Calculated properties

Q: What does rev-vdW-DF2//r2SCAN+rVV10 give for the reaction HfCp(NMe2)3 → C11H22HfN3* + H* (by C-H scission; HfCp(NMe2)3 = (cyclopentadienyl)tris(dimethylamido)hafnium) at a full inhibitor layer of 1,2,4-triazole (bound by triazole → C2H2N3* + ½ H2; 5.4 per nm²), less one molecule per cell, on bare Cu(111) (1.48 nm² cell) (remark: not checked against measurements; the inhibitors move aside, over an unknown barrier)?
A: The transition-state energy (relative to the separated reactants) is -0.35 eV, the activation barrier (from the adsorbed state) is 0.78 eV, the shift of the transition-state energy by the inhibitor (inhibited less uninhibited surface, each at its best site) is -0.01 eV and the reaction energy (from the separated reactants to the adsorbed products) is -1.11 eV.

Task: estimate the r2SCAN+rVV10 result for the reaction O-Ta(NMe2)4* + H → O-Ta(NMe2)3* + HNMe2 (ligand's removal by a hydrogen atom; following O-H* + Ta(NMe2)5 → O-Ta(NMe2)4* + HNMe2; the grafted Ta is bonded to one O of the surface) on α-cristobalite SiO2(101) terminated by 4.9 non-geminal single silanol groups per nm² (1.63 nm² supercell) (remark: not checked against measurements).
Answer: transition-state energy (relative to the separated reactants) -0.49 eV

Task: estimate the r2SCAN+rVV10 result for the reaction N-H* + MoO2Cl2 → N-MoO2Cl* + HCl at a full inhibitor layer of benzotriazole (bound by benzotriazole + NH2* → C6H4N3* + NH3; 3.4 per nm²) on a-Si3N4 slab terminated by NH2 (4.3 nm⁻²) and NH (4.3 nm⁻²) (surface cell area 1.16 nm²) (remark: not checked against measurements; a higher saddle may lie on the way; an unconfirmed saddle; its edge-sharing tetrahedra may be unusually reactive; one patch of a glass that a learned potential made; the slab has a lower form).
Answer: transition-state energy (relative to the separated reactants) 0.97 eV and activation barrier (from the adsorbed state) 1.78 eV

Q: What does optB88-vdW//r2SCAN+rVV10 give for the reaction GaMe3 → GaMe2* + Me* (GaMe3 = trimethylgallium) at a full inhibitor layer of (dimethylamino)trimethylsilane (bound by SiMe3(NMe2) → SiC5H14N* + ½ H2; 2.0 per nm²), less one molecule per cell, on clean (110) facet of Mo (surface cell area 1.54 nm²) (remark: not checked against measurements; from a constrained structure, not a true saddle; the true top may be higher)?
A: The transition-state energy (relative to the separated reactants) is -1.50 eV and the activation barrier (from the adsorbed state) is 0.18 eV.

Q: What does optB88-vdW//r2SCAN+rVV10 give for the reaction O-H* + HfCl4 → O-HfCl3* + HCl at a full inhibitor layer of (dimethylamino)trimethylsilane (bound by SiMe3(NMe2) + H* → SiC3H9* + C2H7N; 2.7 per nm²), less one molecule per cell, on a-WO3 with 4.1 OH/nm² (W native oxide model) (surface cell area 1.46 nm²) (remark: not checked against measurements; from a constrained structure, not a true saddle; one patch of a glass that a learned potential made)?
A: The transition-state energy (relative to the separated reactants) is 0.51 eV, the activation barrier (from the adsorbed state) is 1.72 eV and the shift of the transition-state energy by the inhibitor (inhibited less uninhibited surface, each at its best site) is 1.29 eV.

Task: estimate the r2SCAN+rVV10 result for the reaction [C5HF6O2]* + HfCp(NMe2)3 → NMe2* + [C5HF6O2]Hf(C5H5)(NMe2)2* (HfCp(NMe2)3 = (cyclopentadienyl)tris(dimethylamido)hafnium) at a full inhibitor layer of hexafluoroacetylacetone (enol) (bound by Hhfac + OH* → C5HO2F6* + H2O; 2.5 per nm²), less one molecule per cell, on amorphous HfO2 surface with an OH density of 6.7 nm⁻² (surface cell area 1.19 nm²) (remark: not checked against measurements; from a constrained structure, not a true saddle; one patch of a glass that a learned potential made; the reference layer relaxed to a lower form).
Answer: transition-state energy (relative to the separated reactants) 0.94 eV and activation barrier (from the adsorbed state) 1.96 eV

Q: What does RPBE//r2SCAN+rVV10 give for the reaction C2H5O* + H2 → EtOH + H* at a full inhibitor layer of ethanol (bound by EtOH → C2H5O* + ½ H2; 5.7 per nm²) on clean (0001) facet of Ru (surface cell area 1.57 nm²) (remark: r2SCAN+rVV10 missed its lab check on layers' densities and losses; a barrierless path may exist; a higher saddle may lie on the way)?
A: The transition-state energy (relative to the separated reactants) is 0.47 eV and the largest barrier from a minimum on the path itself is 1.08 eV.

Q: What does optB88-vdW//r2SCAN+rVV10 give for the reaction O-H* + Ru(tmm)(CO)3 → O-Ru(CO)3(tmm·H)* (Ru(tmm)(CO)3 = tricarbonyl(trimethylenemethane)ruthenium) at a full inhibitor layer of ethanol (bound by EtOH + OH* → C2H5O* + H2O; 4.7 per nm²), less one molecule per cell, on amorphous Ta2O5 surface with an OH density of 4.7 nm⁻² (surface cell area 1.27 nm²) (remark: not checked against measurements; one patch of a glass that a learned potential made; the slab has a lower form)?
A: The transition-state energy (relative to the separated reactants) is 0.48 eV, the activation barrier (from the adsorbed state) is 1.28 eV, the shift of the transition-state energy by the inhibitor (inhibited less uninhibited surface, each at its best site) is 0.41 eV and the reaction energy (from the separated reactants to the adsorbed products) is -0.95 eV.

Q: What does optB88-vdW//r2SCAN+rVV10 give for the reaction Ru(tmm)(CO)3 → Ru(tmm)(CO)2* + CO (Ru(tmm)(CO)3 = tricarbonyl(trimethylenemethane)ruthenium) at a full inhibitor layer of bis(dimethylamino)dimethylsilane (bound by SiMe2(NMe2)2 + H* → SiC4H12N* + C2H7N; 1.8 per nm²) on amorphous Al2O3 surface with an OH density of 7.2 nm⁻² (surface cell area 1.11 nm²) (remark: not checked against measurements; from a constrained structure, not a true saddle; one patch of a glass that a learned potential made; the slab has a lower form)?
A: The transition-state energy (relative to the separated reactants) is 1.72 eV, the activation barrier (from the adsorbed state) is 2.44 eV and the shift of the transition-state energy by the inhibitor (inhibited less uninhibited surface, each at its best site) is 1.15 eV.

Task: estimate the r2SCAN+rVV10 result for the reaction HfCl4 → HfCl3* + Cl* at a full inhibitor layer of trimethoxy(propyl)silane (bound by Si(nPr)(OMe)3 → SiC5H13O2* + CH2O* + ½ H2; 2.0 per nm²), less one molecule per cell, on bare W(110) (1.48 nm² cell) (remark: not checked against measurements; the reference layer relaxed to a lower form).
Answer: transition-state energy (relative to the separated reactants) -2.92 eV, shift of the transition-state energy by the inhibitor (inhibited less uninhibited surface, each at its best site) 0.10 eV and reaction energy (from the separated reactants to the adsorbed products) -3.06 eV

Task: estimate the r2SCAN+rVV10 result for the reaction Si-CH3 + HBr → Si-Br + CH4 of one molecule with one Si-CH3 bond in organosilicate glass (SiCOH) with two methyl groups to three Si (modelled as Si27C18O45H54) (mean over 3 typical bonds) (remark: barely checked against measurements; the glass is a bond-switching model; probably about 0.2 eV too low, to judge by coupled cluster on molecules; at some sites a higher saddle may lie on the way).
Answer: transition-state energy (relative to the free gas and the empty glass) 1.44 eV and activation barrier (from the molecule's lowest state beside the bond) 1.84 eV

Q: What does PBE0-D3(BJ) on r2SCAN+rVV10 geometries give for the reaction Ti-O + HF → Ti-F + H-O of one molecule with one Ti-O bond in TiO2 glass (one bond selected for low ETS, r = 1.78 Å, CN(attacked Ti) = 5 O, CN(leaving O) = 2 Ti, θ(Ti–O–Ti) = 131°) (remark: barely checked against measurements; a learned potential made the glass; other bonds change too; probably about 0.2 eV too low, to judge by coupled cluster on molecules; the search is unsure in glasses with a metal; the attacked bond doesn't fully break; the energy may include a settling of the glass)?
A: The transition-state energy (relative to the free gas and the empty glass) is 0.00 eV.

Task: estimate the optB88-vdW//r2SCAN+rVV10 result for the reaction [C5H13O2Si]* + Ru(tmm)(CO)3 → [C5H13O2Si]Ru(tmm)(CO)2* + CO (Ru(tmm)(CO)3 = tricarbonyl(trimethylenemethane)ruthenium) at a full inhibitor layer of trimethoxy(propyl)silane (bound by Si(nPr)(OMe)3 + H* → SiC5H13O2* + CH4O; 1.8 per nm²) on TiN(111) with a full monolayer of O at the next-layer N lattice sites and 1/3 ML H bonded to O (surface cell area 1.62 nm²) (remark: not checked against measurements).
Answer: transition-state energy (relative to the separated reactants) 1.22 eV, activation barrier (from the adsorbed state) 2.00 eV, reaction energy (from the separated reactants to the adsorbed products) 0.86 eV and reaction energy (from the separated reactants to the separated products) 1.08 eV

Q: What does PBE0-D3(BJ) on r2SCAN+rVV10 geometries give for the reaction Zr-O + NH3 → Zr-NH2 + H-O of one molecule with one Zr-O bond in ZrO2 glass (at one 2.18 Å bond picked for a low product, with the attacked Zr bonded to 6 O, and the leaving O to 4 Zr at angles of 100°, 103° and 106° to the bond) (remark: barely checked against measurements; a learned potential made the glass; other bonds change too; probably about 0.2 eV too low, to judge by coupled cluster on molecules; the search is unsure in glasses with a metal; the attacked bond doesn't fully break)?
A: The transition-state energy (relative to the free gas and the empty glass) is 1.70 eV and the activation barrier (from the molecule's lowest state beside the bond) is 1.79 eV.

Q: What does r2SCAN on r2SCAN+rVV10 geometries give for the reaction Si-N + H2O → Si-OH + H-N of one molecule with one Si-N bond in a-SiCN:H with 39 at.% H (modeled as Si36N22C28H54) (attack at Si bearing 1 N and 3 C, one 1.77 Å bond chosen as representative, leaving N attached to 3 Si with its other bonds 113° and 119° from it) (remark: barely checked against measurements; the glass is a bond-switching model; probably about 0.2 eV too low, to judge by coupled cluster on molecules)?
A: The transition-state energy (relative to the free gas and the empty glass) is 1.84 eV and the activation barrier (from the molecule's lowest state beside the bond) is 2.16 eV.

Q: What does r2SCAN on r2SCAN+rVV10 geometries give for the reaction Si-O + H2O → Si-OH + H-O of one molecule with one Si-O bond in amorphous SiOCN with 11% H (modelled as Si40O40N18C10H14) (at one 1.63 Å bond picked as typical, with the attacked Si bonded to 2 O, 1 N and 1 C, and the leaving O to 2 Si at an angle of 126° to the bond) (remark: barely checked against measurements; the glass is a bond-switching model; probably about 0.2 eV too low, to judge by coupled cluster on molecules; the attacked bond doesn't fully break)?
A: The transition-state energy (relative to the free gas and the empty glass) is 1.50 eV and the activation barrier (from the molecule's lowest state beside the bond) is 2.09 eV.

Task: estimate the r2SCAN+rVV10 result for the reaction Ru(tmm)(CO)3 → Ru(tmm)(CO)2* + CO (Ru(tmm)(CO)3 = tricarbonyl(trimethylenemethane)ruthenium) at a full inhibitor layer of 3-hexyne (bound by hexyne + H* → C6H11*; 2.8 per nm²), less one molecule per cell, on Cu native-oxide surrogate, Cu2O(100) with 5.6 bridging OH per square nanometer (surface cell area 1.43 nm²) (remark: not checked against measurements).
Answer: transition-state energy (relative to the separated reactants) 0.87 eV, activation barrier (from the adsorbed state) 1.70 eV, shift of the transition-state energy by the inhibitor (inhibited less uninhibited surface, each at its best site) 0.41 eV, reaction energy (from the separated reactants to the adsorbed products) 0.56 eV and reaction energy (from the separated reactants to the separated products) 1.30 eV

Task: estimate the rev-vdW-DF2 on r2SCAN+rVV10 geometries result for the reaction Si-H + NH3 → Si-NH2 + H2 of one molecule with one Si-H bond in hydrogenated amorphous silicon carbonitride (SiCN:H) with 21% H (modelled as Si46N32C26H28) (at one 1.49 Å bond picked for a low transition state, with the attacked Si bonded to 1 H and 3 N, and the leaving H to 1 Si) (remark: barely checked against measurements; the glass is a bond-switching model; other bonds change too; this glass's gap and easiest reactions may be those of defects; probably about 0.2 eV too low, to judge by coupled cluster on molecules; the highest of 2 saddles).
Answer: transition-state energy (relative to the free gas and the empty glass) 0.60 eV and activation barrier (from the molecule's lowest state beside the bond) 1.05 eV

Q: What does r2SCAN on r2SCAN+rVV10 geometries give for the reaction Si-H + H2O → Si-OH + H2 of one molecule with one Si-H bond in amorphous hydrogenated silicon carbide (a-SiC:H) containing 42 at.% hydrogen (Si40C44H60 model) (single representative bond, r = 1.48 Å, attacked Si: r(Si-H) = 1.48 Å, r(Si-C) = 1.92/1.93/2.03 Å, leaving H: bound to 1 Si) (remark: barely checked against measurements; the glass is a bond-switching model; probably about 0.2 eV too low, to judge by coupled cluster on molecules)?
A: The transition-state energy (relative to the free gas and the empty glass) is 2.07 eV and the activation barrier (from the molecule's lowest state beside the bond) is 2.07 eV.